First-principles data

* amorphous oxide with a metal composition of In:Ga:Zn = 2:1:3, melt-quench model no. 6, without defects: HSE06 ΔSCF on r²SCAN geometries (remark: such values missed their lab check; a learned potential made the glass) change in the mean O 1s − In 3d binding energy difference relative to crystalline In2O3 0.05 eV, shift in mean XPS binding energy difference (O 1s − Ga 2p), referenced to crystalline β-phase Ga2O3 -0.52 eV, change in the mean O 1s − Zn 2p binding energy difference relative to crystalline ZnO -0.41 eV
* melt-quenched amorphous InGaZnO4 (quench rate 3 K/ps), In atom (bonded to 6 O; 3.93 Å from the defect) at an O vacancy (charge +2; the missing O was bonded to 2 Ga and 2 Zn; nearest metals Ga at 2.1 Å, Zn at 2.2 Å, Zn at 2.3 Å, Ga at 2.4 Å and In at 3.4 Å): HSE06 on r²SCAN geometries (remark: such values missed their lab check, which had only other elements; a learned potential made the glass) ¹¹⁵In quadrupolar coupling constant C_Q -158 MHz
* Ru(CH2CHCHCH2)(PhEt) adsorbed on Ru(0001) precovered with 7.5 CO per nm², 1.59 nm² cell, PhEt: ethylbenzene: rev-vdW-DF2 (remark: this method missed its lab check on clean surfaces; an adsorbate's ring lies on the surface, and has nearly left its metal; an adsorbed state may be short-lived) Ead (negative = bound) -2.17 eV
* hexagonal GaN, complex of substitutional B on the Ga site and substitutional Sc on the Ga site, net charge 0 e: DFT-r2SCAN Bader charge of one N atom 1.1 Å from the defect center -1.81 e, Bader charge of one N atom 1.9 Å from the defect center -1.70 e, average Bader charge of 2 N atoms 2.7 Å from the defect center -1.66 e, average Bader charge of 4 Ga atoms 2.7 Å from the defect center 1.59 e, average Bader charge of 2 N atoms 2.8 Å from the defect center -1.73 e, Bader charge of one N atom 3.5 Å from the defect center -1.67 e